Zr2TaS6 [C2/m], nanosheet, 2 layers
functional: HSE06+D3(BJ)
remark: doubtful
work function: 5.27 eV

Mg4YCu2 [R-3m], (10-11) surface, 8.1 Å film
functional: OFR2
work function: 3.63 eV

MgScAu2Si2(11-20) surface [P-6m2], 8.4 Å film
functional: hybrid DFT (HSE06)
work function: 4.31 eV

Sc5PtAu4 [P4/mmm], (110) surface, 7.1 Å film
functional: hybrid DFT (HSE06)
work function: 3.60 eV

LiTaO3 [Cmcm], (010) surface, 11.3 Å film
functional: DFT (LDA)
work function: 5.65 eV

Sc5AsSe4(1 0 0) surface [Immm], 7.6 Å film
functional: DFT (r2SCAN)
work function: 3.36 eV

Sc2Mn3Ge(10-10) surface [P63/mmc], 12.7 Å film
functional: DFT (r2SCAN)
remark: doubtful
work function: 3.38 eV

SmTlSe2(11-20) surface [R-3m], 4.2 Å film
functional: DFT-PBEsol
work function: 4.77 eV

HfAuIn [I4/mmm], (110) surface, 9.5 Å film
functional: HSE12
work function: 4.49 eV

Co2Ge3 [C2/c], (010) surface, 4.9 Å film
functional: r2SCAN+rVV10
work function: 4.78 eV

Ta2Nb5(1 1 0) surface [I4/mmm], 4.6 Å film
functional: DFT (r2SCAN)
work function: 4.52 eV

Sc2InN3(1 0 0) surface [P4/nmm], 6.4 Å film
functional: DFT-PBEsol
work function: 3.63 eV

Ca3IrIn3Ge2(10-10) surface [P-62m], 19.0 Å film
functional: SCAN+rVV10
work function: 3.24 eV

ScGaAl, thin film exposing the (001) face, about 8 Å thick (on the ordered crystal's own axes)
functional: hybrid DFT (HSE06)
work function: 3.36 eV

Hf2V2C3(0 0 1) surface [C2/m], 5.0 Å film
functional: HISS
work function: 3.82 eV

CaMgSbI, Bi substituting for Ca in a sheet, 1 in 8
functional: HLE17
remark: doubtful
work function: 5.33 eV

SrCuMnGe2(1 0 0) surface [I-4m2], 4.2 Å film
functional: hybrid DFT (HSE06)
work function: 3.14 eV

PtPd8(0 0 1) surface [I4/mmm], 5.8 Å film
functional: hybrid DFT (HSE06)
work function: 5.26 eV

Y2SiS(0 0 1) surface [I41/amd], 11.3 Å film
functional: optB88-vdW
work function: 4.02 eV

AuAl(0 1 0) surface [Pnma], 3.5 Å film
functional: DFT-PBEsol
work function: 4.41 eV

ScTe4, thin film exposing the (100) face, about 13 Å thick, with S for the outermost Te
functional: hybrid DFT (HSE06)
work function: 5.58 eV

Sc3Au2Cu(1 0 1) surface [P4/mmm], 12.6 Å film
functional: HSE12
remark: doubtful
work function: 3.42 eV

TiNbNi [Ima2], (010) surface, 12.1 Å film
functional: HLE17
work function: 3.76 eV

Co2Pd3Ni4(0 0 1) surface [C2/m], 11.0 Å film
functional: hybrid DFT (HSE06)
work function: 4.61 eV